Simulation summary

Crystal  Symmetry  System  measured  Theory  Remark  Result
cubic WMoPtAl  F-43m  -  -  DFT-r2SCAN  without LO-TO splitting  highest optical phonon frequency at Γ 295 1/cm
monoclinic GaAl3N3P  Cm  +3% biaxial strain parallel to (010)  -  PET-MAD-S 1.6 (machine-learned potential)  -  E_strained − E_unstrained 21.55 meV/atom; half-trace of the in-plane stress tensor (compression negative) 8.683 GPa
zinc-blende cadmium monosulfide  -  -1% axial strain in the [110] direction  unstrained CdS (sphalerite, F-43m): band gap 2.42 eV (298 K)  DFT-HSE06  -  theoretical electronic band gap 1.87 eV
tetragonal Cs2SnCl2I2  I4/mmm  -  -  DFT (LDA)  -  direction-averaged hole mass mh (harmonic mean) 0.185 m_e; G_VRH 6.49 GPa; E_VRH 17.57 GPa; second-order elastic constant C11 48.24 GPa; second-order elastic constant C12 10.81 GPa
orthorhombic MoPt3  Pmmn  -  -  MEAM (force field)  -  cell volume per atom 14.9 Å^3/atom
Mg3Pt2CuGa3  P-62m  -  -  DFT-PBEsol  -  heat of formation -0.52 eV/atom
tetragonal BeGaAlTe4  I-4  -0.8% biaxial strain parallel to (001)  -  evGW0@r2SCAN  -  theoretical electronic band gap 2.03 eV
c-boron nitride  -  -0.5% biaxial strain parallel to (111)  -  PET-OMAD-S (machine-learned potential)  -  E_strained − E_unstrained 0.926 meV/atom; half-trace of the in-plane stress tensor (compression negative) -5.049 GPa
tetragonal ordered Hg0.5Cd0.5SnSb2  I-4  -  -  rev-vdW-DF2  -  cell volume per atom 36.6 Å^3/atom
hexagonal TiZrWN3  P-6  at the lattice parameters of TiNbWN3  -  DFT-PBEsol  -  300 K lattice-scattering resistivity in the basal plane 26.09 μΩ·cm; ρc (phonon-limited, 300 K) 35.24 μΩ·cm; electron-phonon coupling constant λ 0.343; electron mean free path at 300 K 5.603 nm
tetragonal AuGaS2  I-42d  -  -  DFT-PBEsol  without LO-TO splitting  highest optical phonon frequency at Γ 347 1/cm
hexagonal YAuSi  P-62m  -  -  DFT-r2SCAN  -  heat of formation -0.86 eV/atom
tetragonal B2AsN  P-4m2  -  -  MACE-MPA-0 (machine-learned potential)  doubtful: it relaxed to a cell whose proportions differ from the given one's by over 8%  cell volume per atom 9.7 Å^3/atom
tetragonal YTiC  P4/nmm  at the lattice parameters of YTiO  -  DFT-r2SCAN  -  lowest zone-centre optic mode frequency (negative when imaginary) 119.3 1/cm
orthorhombic ordered K0.5Na0.5AuSe  Amm2  -  -  DFT-r2SCAN  -  direction-averaged hole mass mh (harmonic mean) 0.785 m_e
cubic TiFeCoIn  F-43m  -  -  DFT-PBEsol  -  second-order elastic constant C44 100.5 GPa; Poisson's ratio (Hill) 0.286; vL (polycrystal) 6.038 km/s; S-wave velocity of the polycrystalline material 3.304 km/s; Debye characteristic temperature from elastic data 462.9 K